DFT results

[r2SCAN] Ta₂NbSi₂ in P4/mbm: mass density = 10.79 g/cm3, average nearest-neighbor distance = 2.534 Å, cell length a = 6.699 Å, c-axis lattice parameter = 3.503 Å, avg. distance from Nb to its 4 NNs = 2.637 Å, avg. distance from Ta to its 4 NNs = 2.633 Å
[HSE06] LiCuAl₂SeTe₃ in P1: mass density = 4.510 g/cm3, average nearest-neighbor distance = 2.519 Å, cell length a = 6.039 Å, b = 6.099 Å, c-axis lattice parameter = 7.217 Å, avg. distance from Cu to its 4 NNs = 2.593 Å
[r2SCAN] C4Nb5Mo3 in Cm: mass density = 8.227 g/cm3, average nearest-neighbor distance = 2.145 Å, cell length a = 10.76 Å, b = 6.222 Å, c-axis lattice parameter = 4.827 Å, β angle of the conventional unit cell = 90.37 °
[r²SCAN+D3(BJ)] La₄SeS₃At₄ in Cm: mass density = 5.855 g/cm3, average nearest-neighbor distance = 3.050 Å, cell length a = 22.74 Å, b = 4.770 Å, c-axis lattice parameter = 8.274 Å, β angle of the conventional unit cell = 96.94 °